formula; symmetry; system; method; result
inverse spinel Mg2TiO4; Imma; -; DFT-r2SCAN; volume 11 Å³ per atom
rhombohedral In7As2P5; R3m, no. 160; -; DFT-r2SCAN; hole mass (harmonic mean over directions) 0.138 m_e
TiV2SiC4; P3m1; on the lattice of TiMo2SiC4; vdW-DF-C09; calculated band gap 0.0 eV
tetragonal IrPtSn4; P4/mmm, no. 123; -; PET-OMat-S (machine-learned potential); volume 23 Å³ per atom